DFT results

| compound | space group | case | theory | He LVM energy (lowest of 3 modes, fixed host) [meV] | He vibrational energy ħω (middle of three modes, frozen host lattice) [meV] | highest He vibrational frequency ħω in the rigid-lattice approximation [meV] |
|---|---|---|---|---|---|---|
| tetragonal dititanium nitride (Ti2N) | #136 | He bound to the Ti vacancy, He next to 3 N | DFT-r2SCAN | 29 | 62 | 86 |